DFT results

AuPd2Si4 in #166, silicon-site germanium (7-fold site), 1 of 28 replaced
functional: r2SCAN+SOC
remark: doubtful: it includes the strain energy of another functional's geometry
substitution energy: 0.3 eV

(100) CoO3Te surface in #62, film thickness 12.0 Å
functional: PBEsol
remark: not the ground state
largest spin moment on one atom: 2.476 μB

AlCCrTa in #186
functional: PET-OMat-S (machine-learned potential)
lowest optical phonon at the zone centre (negative if imaginary): 67.14 cm⁻¹

(100) CuLaO3 surface in #57, film thickness 8.0 Å
functional: vdW-DF-C09
electron affinity: 4.4 eV

Al3Ga3In2P6Sb2 in #8
functional: PET-OMAD-S (machine-learned potential)
shear modulus (Hill average): 31.25 GPa
Young's modulus (Hill average): 81.12 GPa
highest zone-centre vibration of the computed cell: 425.6 cm⁻¹
energy of mixing from InGa3P3Sb and InAl3P3Sb in the P3m1 structure: 2.351 meV/atom
Poisson's ratio (Hill average): 0.298
Vickers hardness (empirical estimate): 4.718 GPa

Ga6PAs5 in Cm, (010) surface, 6.0 Å film
functional: PBEsol+D3(BJ)
remark: doubtful: it includes the strain energy of another functional's geometry
surface energy: 1.0 J/m2

(001) MoTa3 surface in #129, film thickness 13.0 Å
functional: r2SCAN
surface energy: 2.9 J/m2

Na2AgTlF6 in R3, neutral Tl vacancy, 40-atom cell
functional: PBEsol
remark: doubtful
computed widest gap near the Fermi level: 0.975 eV